With DFT-LDA, we obtain for a (001) MgO/BeO superlattice in the rock-salt structure (repeating sequence of 4 then 2 cation planes, unstressed cell) (remark: not checked against measurements; the rock-salt cell is probably only metastable) an energy with respect to 0.667 rock-salt MgO + 0.333 wurtzite BeO of 253.1 meV per formula unit.